Computed values

crystal, space group, system, theory, remark, result
BaNiRhGe2, I-4m2, -, TPSS, -, average DOS within approximately ±0.2 eV of the Fermi level 0.606 states/eV per atom
Ti3Mn2Fe, P4/mmm, -3% biaxial strain in the (001) plane, DFT (PBEsol), -, average DOS within approximately ±0.2 eV of the Fermi level 0.852 states/eV per atom; largest local magnetic moment (spin contribution) 0.000 μ_B; total energy per atom referenced to zero strain 28.13 meV atom⁻¹; mean in-plane stress σ∥ (positive = tensile) -12.66 GPa
Hf2AlC, R3m, on the lattice of Hf2GaC, r2SCAN meta-GGA, -, average DOS within approximately ±0.2 eV of the Fermi level 0.252 states/eV per atom; ⟨vF⟩ 6.060 10⁵ m/s
SnGaFe, F4̄3m, -, DFT (PBEsol), not the ground state; doubtful, average DOS within approximately ±0.2 eV of the Fermi level 0.933 states/eV per atom; ⟨vF⟩ 4.001 10⁵ m/s; Hill-averaged shear modulus GH 42.73 GPa; modulus of elasticity (Hill average) 114.6 GPa; single-crystal elastic constant C11 176.3 GPa; single-crystal elastic constant C12 91.48 GPa